Computed values

## Cs5SiAs3(0001) (P-62m)
DFT (r2SCAN) results
valence band maximum below the vacuum level: 1.32 eV

## CaAgTeF (P4/nmm)
DFT (r2SCAN) results
ΔH_f: -2.07 eV atom⁻¹

## MoSb2O6 (Aea2), ISPIN = 1
DFT (r2SCAN) results
mass density: 5.59 g/cm^3
cohesive energy of the solid: 4.79 eV atom⁻¹

## stannite Cu2ZnGeTe4(001)
DFT (r2SCAN) results
valence band maximum below the vacuum level: 4.72 eV

## scandium carbodiimide (R-3c), temperature: 300
DFT (r2SCAN) results
largest eigenvalue of κ_lat (r2SCAN, phonon BTE, T = 300 K): 6.29 W m-1 K-1
average LTC at 300 K excluding isotope scattering, from r2SCAN Boltzmann transport calculations: 4.84 W m-1 K-1
relative weight of four-phonon processes in the scattering of heat-conducting phonons at 300 K (r2SCAN Boltzmann transport): 39.9 %
Λ at κ_cum/κ_L = 0.5 (r2SCAN phonon BTE, 300 K): 15.2 nm
κ_ph,a (300 K, r2SCAN BTE): 4.11 W m-1 K-1
phonon thermal conductivity along b at 300 K from r²SCAN Boltzmann transport calculations: 4.11 W m-1 K-1

## indium(III) selenide (R3m), temperature: 600, bands: hse06, carriers: holes, doping: 19
AMSET without the carriers' screening of phonons (r2SCAN's bands fitted to HSE06's, with spin-orbit coupling) results
AMSET-calculated hole mobility μ_h at 600 K: 5 cm2/V·s
hole mobility μ_h at 600 K along the second-highest-mobility axis (AMSET): 7 cm2/V·s
relative contribution of polar optical phonons to hole scattering in the pure crystal at 600 K: 81 %
Fröhlich scattering rate for holes in the pristine material at 600 K: 253.6 per ps
hole mobility at p = 10¹⁹ cm⁻³ and 600 K (AMSET): 4 cm2/V·s
σ (p = 10¹⁹ cm⁻³, 600 K, AMSET): 7 S/cm

## Ti3Cu3O (Fd-3m)
DFT (r2SCAN) results
rigidity modulus: 82 GPa
elastic modulus (E): 212 GPa

## KLi2As (Pmmn)
DFT (r2SCAN) results
ΔH_f: -0.72 eV atom⁻¹

## Ba7Sr2Al6O18 (Pnnm), temperature: 600
DFT (r2SCAN) results
relative weight of four-phonon processes in the scattering of heat-conducting phonons at 600 K (r2SCAN Boltzmann transport): 18.0 %
Λ at κ_cum/κ_L = 0.5 (r2SCAN phonon BTE, 600 K): 11.7 nm

## lead metaniobate (P-31c), start: r²SCAN, carriers: holes
G0W0 from r2SCAN, with spin-orbit coupling where it matters, averaged at 300 K, over all directions results
direction-averaged hole mass from G0W0: 0.86 m₀

## TiMo2C3 (P6_3/mmc)
DFT (r2SCAN) results
ΔH_f: -0.36 eV atom⁻¹

## PtGeO4 (I4_1md)
DFT (r2SCAN) results
atomic volume: 10.1 Å^3/atom

## TlBi2 (P6/mmm)
r2SCAN+rVV10 results
elastic modulus (E): 34 GPa

## Y2Mg2Zn15 (R-3m)
DFT (r2SCAN) results
rigidity modulus: 57 GPa
elastic modulus (E): 141 GPa

## V7Fe9Sb8 (F-43m)
DFT (r2SCAN) results
magnetization M: 0.27 μ_B/atom

## NbSiB (Cmcm), spin-orbit: if heavy
DFT (r2SCAN) results
lowest principal value of ρ_e-ph at 300 K from r2SCAN with any correction for spin-orbit interaction: 7.05 μΩ-cm
resistivity along the most resistive direction divided by that along the least resistive (r²SCAN, any spin-orbit correction included): 2.01
phonon contribution to the resistivity at 77 K from Ziman's formula with the r2SCAN functional and any spin-orbit coupling (SOC) correction: 0.56 μΩ-cm
temperature coefficient of the phonon-limited resistivity at 300 K (r2SCAN, with any spin-orbit correction): 0.466 % per K
r2SCAN Drude scattering time τ of electrons at 300 K, including any SOC correction: 35.1 fs
r2SCAN plasma energy including any spin-orbit correction: 3.82 eV

## Pr4BiPdSe3(001) (Amm2)
r2SCAN+rVV10 results
specific surface energy: 0.71 J/m^2

## Li2VF6 (R-3)
r2SCAN+U+rVV10 results
ΔH_f: -3.06 eV atom⁻¹

## NaGaSnN2(0001) (P6_3mc)
DFT (r2SCAN) results
remark: may be polar
specific surface energy: 1.49 J/m^2

## antimony arsenide (P6_3mc)
r2SCAN+D4 results
bulk elastic modulus: 30 GPa

## CuMgF4 (C2/m), temperature: 300
Boltzmann equation in PET-MAD, on a structure that the potential relaxed and DFT didn't results
average lattice thermal conductivity at 300 K from the Boltzmann transport equation with a machine-learned potential: 8.63 W m-1 K-1
lattice thermal conductivity (LTC) along the highest-LTC direction, MLFF-based BTE, 300 K: 11.58 W m-1 K-1
Boltzmann-transport lattice thermal conductivity κ_l along the poorest-conducting direction at 300 K from a machine-learned force field: 5.62 W m-1 K-1
lattice thermal conductivity anisotropy ratio κ_max/κ_min at 300 K (BTE, machine-learned potential): 2.06
κ_L,avg (300 K, isotopically pure, BTE, MLIP): 8.68 W m-1 K-1
average phonon broadening relative to mode frequency at 300 K from the BTE with a machine-learning force field: 2.17 %

## Sr2CuSi (R3m), (0001) surface
r2SCAN+rVV10 results
specific surface energy: 0.44 J/m^2

## Nb3Mo4(10-14) (R-3m)
DFT (r2SCAN) results
workfunction: 4.15 eV

## MgPt3O6 (R3)
hybrid DFT (HSE06) results
ΔH_f: -0.73 eV atom⁻¹